[hybrid DFT (HSE06)] interstitial H in amorphous In-Hf-Zn oxide (In:Hf:Zn = 3:1:2), 145-atom sample no. 3 (remark: a learned potential made the glass; the activation energy is too high, to judge by measurements on In-Ga-Zn oxides): long-range migration barrier from the deepest site (charge +1) = 1.27 eV
[hybrid DFT (HSE06)] oxygen vacancy in amorphous In–Ga–Zn–O (In:Ga:Zn = 2:1:1), 171-atom model no. 2 (remark: a learned potential made the glass; not checked against measurements; corrected for the glass's own relaxation): long-range migration barrier from the deepest site (charge +2) = 1.29 eV
[HISS] interstitial H in amorphous In-Ti oxide (In:Ti = 5:1), 155-atom sample no. 1 (remark: a learned potential made the glass; the activation energy is too high, to judge by measurements on In-Ga-Zn oxides; the highest saddle's energy is only estimated): long-range migration barrier from the deepest site (charge +1) = 1.67 eV
[DD-PBE0] amorphous tin zinc oxide (Sn:Zn = 1:1 in atomic ratio) with interstitial hydrogen, sample-averaged (remark: a learned potential made the glass; the activation energy is too high, to judge by measurements on In-Ga-Zn oxides): long-range migration barrier from the deepest site (charge +1) = 1.28 eV
[HISS] interstitial H in a non-crystalline In-Si-Zn mixed oxide (In:Si:Zn = 3:1:2 by moles of metal), 145-atom model no. 5 (remark: a learned potential made the glass; the activation energy is too high, to judge by measurements on In-Ga-Zn oxides): long-range migration barrier from the deepest site (charge +1) = 1.41 eV
[hybrid DFT (HSE06)] interstitial H in amorphous In2O3 (in cells of 150 atoms), 150-atom model no. 1 (remark: a learned potential made the glass; the activation energy is too high, to judge by measurements on In-Ga-Zn oxides): long-range migration barrier from the deepest site (charge +1) = 1.29 eV
[DD-PBE0] amorphous indium silicon oxide (In:Si = 14:1 in atomic ratio) with interstitial hydrogen, 152-atom model no. 4 (remark: a learned potential made the glass; the activation energy is too high, to judge by measurements on In-Ga-Zn oxides): long-range migration barrier from the deepest site (charge +1) = 1.09 eV
[HISS] amorphous indium magnesium oxide (In:Mg = 5:1 in atomic ratio) with interstitial hydrogen, 145-atom model no. 4 (remark: a learned potential made the glass; the activation energy is too high, to judge by measurements on In-Ga-Zn oxides): long-range migration barrier from the deepest site (charge +1) = 1.24 eV
[HSE06 (relaxed in HSE06)] amorphous indium tin oxide (In:Sn = 9:1 in atomic ratio) with interstitial hydrogen, 153-atom model no. 2 (remark: a learned potential made the glass; the activation energy is too high, to judge by measurements on In-Ga-Zn oxides): long-range migration barrier from the deepest site (charge +1) = 1.10 eV
[DD-PBE0] H interstitial in low-density amorphous InGaZnO4 (4.75 g/cm³), 168-atom model no. 7 (remark: a learned potential made the glass; the activation energy is too high, to judge by measurements): long-range migration barrier from the deepest site (charge +1) = 1.42 eV
[HISS] interstitial H in a non-crystalline In-W-Zn mixed oxide (In:W:Zn = 3:1:2 by moles of metal), 155-atom model no. 3 (remark: a learned potential made the glass; the activation energy is too high, to judge by measurements on In-Ga-Zn oxides): long-range migration barrier from the deepest site (charge +1) = 1.37 eV